First-principles data

We ran PBE on a (010) slab of sinoite (disilicon dinitride oxide) (11.1-Å-thick slab) and found that its E_vac − E_CBM is 3.5 eV.
When Ge1 Si3 (010) (No. 44) (hydrogen-terminated film, 19.3 Å thick) is calculated with rSCAN, the E_vac − E_CBM is 4.0 eV.
When As2 Ga1 In2 N1 (100) (No. 44) (3.9-Å-thick slab) is calculated with r²SCAN, the E_vac − E_CBM is 3.7 eV.
When a two-dimensional crystal of In2 S1 Se1 (No. 160) (4 monolayers) is calculated with HSE06@PBE (remark: doubtful), the E_vac − E_CBM is 4.9 eV.
We ran PBE+D3(BJ) on the (11-20) surface of MgZnO2 (P3m1) (9.9 Å film) and found that its E_vac − E_CBM is 3.7 eV.
We ran PBEsol on a two-dimensional crystal of Bi1 Sb2 Sc1 Sn2 Te8 (remark: doubtful) and found that its E_vac − E_CBM is 4.5 eV.
When the (11-20) surface of Cd2SeTe (P3m1) (9.1 Å film) is calculated with PBE0@PBE, the E_vac − E_CBM is 3.6 eV.
We ran LDA on alpha-bismuth (0001) (3.8-Å-thick slab) and found that its E_vac − E_CBM is 4.5 eV.
We ran PBE+D3 on a two-dimensional crystal of S2 Se2 Sn3 Te2 (remark: doubtful) and found that its E_vac − E_CBM is 5.2 eV.
We ran PBE+D3(BJ) on a two-dimensional crystal of S3 Se1 W2 (No. 31) (layer number N = 1) (remark: doubtful) and found that its E_vac − E_CBM is 3.5 eV.
When wurtzite zinc sulfide (10-10) (No. 186) (6.7-Å-thick slab) is calculated with HSE06@PBE, the E_vac − E_CBM is 3.4 eV. As measured, ZnS (phase not stated) has an electron affinity of 3.9 eV (300 K).
When the (0001) surface of beta-Si3N4 (P63/m) (4.4 Å film) is calculated with HSE06@PBE, the E_vac − E_CBM is 4.1 eV. As measured, Si3N4 (amorphous) has an electron affinity of 2 eV.
We ran HSE06@PBE on a two-dimensional crystal of As1 Ga1 P2 Se6 (No. 146) (layer number N = 1) and found that its E_vac − E_CBM is 4.0 eV.
When Ag1 Co2 Na1 O4 (010) (No. 12) (5.7-Å-thick slab) is calculated with PBE (remark: doubtful: the cell isn't fully relaxed), the E_vac − E_CBM is 3.3 eV.
When As1 B2 Sb1 (11-20) (No. 160) (3.5-Å-thick slab) is calculated with PBE+D4, the E_vac − E_CBM is 3.9 eV.
We ran PBE on beta-copper(I) chloride (10-10) (10.0-Å-thick slab) and found that its E_vac − E_CBM is 4.1 eV.